Within CCSD(T)//ωB97X-D3(BJ), dissociative electron ionisation of an isolated TaCl2I molecule into TaCl2⁺, atomic iodine and 2 outgoing electrons (remark: not checked against measurements; includes a large, rough spin-orbit shift; a ground state's spin is unsure) is found to have a thermodynamic threshold energy at 0 K of 11.05 eV.

Within PBEsol on r2SCAN geometries, the Ni_N defect in NTi2 (space group P4_2/mnm) (remark: not checked against measurements) is found to have a solution energy of Ni relative to bulk Ni and N2 of 6.40 eV.

Al(CH3)3 adsorbed on Al-terminated Al3Ta(110) was studied in detailed balance with unit sticking on optB88-vdW//rev-vdW-DF2 (remark: the same calculation in rev-vdW-DF2 missed its lab check on binding energies; some starts fell apart, so it may be short-lived), where its lg(k_des/s⁻¹) at T = 200 °C equals 7.0, its lg(k_des/s⁻¹) at T = 300 °C equals 9.0 and its lg(k_des/s⁻¹) at T = 400 °C equals 10.3.

The Cl_Si defect in diamond cubic Si (net spin 0 μB at charge +1 and 1 μB at charge 0) was studied in HSE06 (remark: the spin is unsure; may be a broken-symmetry spin state), where its generalized coordinate change ΔQ, charge states +1/0 equals 2.90 amu^½ Å and its largest single-atom relaxation between charge states +1 and 0 equals 0.40 Å.

Within B3LYP-D4/C-PCM with no outer waters, [Mn(HO2)(H2O)5]⁺ in aqueous solution (octahedral, sextet, ligand bound by 1 O, protonated at O; ligand, in any protonation state: peroxide) is found to have a highest harmonic vibrational frequency of 3833 cm^-1.

Within HSE06, a vacancy of O in HfO2 (space group Pca21) (charge -1, spin 1/2, on the O site with 4 Hf at a mean 2.18 Å, about C1 symmetry) (remark: the electron may be partly the host's own) is found to have a N↑ − N↓ summed over all Hf atoms of 0.70 electrons and a N↑ − N↓ summed over all O atoms of 0.30 electrons.

Within transition-state theory on ωB97M-V//r2SCAN+rVV10, the reaction N-SiH2Cl* + H → N-SiHCl* + H2 (hydrogen abstraction by a radical; following N-H* + SiH2Cl2 → N-SiH2Cl* + HCl; the grafted Si is bonded to one NH of the surface) on β-Si3N4 (0001) surface with NH2 and NH densities of 6.0 and 6.0 nm⁻², respectively (1.50 nm² cell) (remark: not checked against measurements) is found to have a log10(rate/s⁻¹) per free site from the gas at 1 Torr, 100 °C of 3.7, a log10(rate/s⁻¹) per free site from the gas at 1 Torr, 200 °C of 4.2, a log10(rate/s⁻¹) per free site from the gas at 1 Torr, 300 °C of 4.4 and a log10(rate/s⁻¹) per free site from the gas at 1 Torr, 400 °C of 4.6.

The reaction O-Zr(C5H5)(NMe2)2* + O3 → O-Zr(NMe2)2(C5H5O3)* (oxidant's insertion; following O-H* + ZrCp(NMe2)3 → O-Zr(C5H5)(NMe2)2* + HNMe2; the grafted Zr is bonded to one O of the surface) on α-cristobalite SiO2(101) with 4.9 single silanols per nm² (1.63 nm² cell) was studied in transition-state theory on HSE06-D3(BJ)//r2SCAN+rVV10 (remark: not checked against measurements; one determinant describes ozone poorly), where its log10(rate/s⁻¹) per free site from the gas at 1 Torr, 100 °C equals -2.3, its log10(rate/s⁻¹) per free site from the gas at 1 Torr, 200 °C equals -1.6, its log10(rate/s⁻¹) per free site from the gas at 1 Torr, 300 °C equals -1.1 and its log10(rate/s⁻¹) per free site from the gas at 1 Torr, 400 °C equals -0.8.